zirconium tin selenide ZrSnSe4, atomically thin sheet, +2% biaxial strain in its plane; MS2; DOS within ~0.2 eV of EF: 0.150 states/eV per atom
hexagonal NiSe; DFT-r2SCAN; DOS within ~0.2 eV of EF: 0.628 states/eV per atom; Fermi velocity averaged over the Fermi surface: 4.055 10⁵ m/s
hexagonal Fe-Ir-Ni compound FeIr2Ni (space group #187); DFT-PBE; DOS within ~0.2 eV of EF: 1.218 states/eV per atom; Fermi velocity averaged over the Fermi surface: 2.913 10⁵ m/s; spin polarization near the Fermi level: 38.16 %; max. atomic spin moment ms: 2.103 μ_B
trigonal Pt-Pd-Sn compound PtPdSn2 (space group #164); optB86b-vdW; DOS within ~0.2 eV of EF: 0.424 states/eV per atom; Fermi velocity averaged over the Fermi surface: 8.676 10⁵ m/s
monoclinic palladium nickel silicide PdNi3Si4 (space group #6), +1.2% uniaxial strain along [001]; DFT-PBE; DOS within ~0.2 eV of EF: 0.273 states/eV per atom
trigonal bismuth tantalum carbide BiTaC2 (space group #156); DFT (LDA); DOS within ~0.2 eV of EF: 0.369 states/eV per atom
monoclinic cobalt palladium silicide CoPdSi2 (space group #4), -1.5% biaxial strain in the (001) plane; DFT-PBE; DOS within ~0.2 eV of EF: 0.413 states/eV per atom
trigonal Ti-V-Cu compound Ti2VCu3 (space group #156), at 8 GPa; AM05; DOS within ~0.2 eV of EF: 0.856 states/eV per atom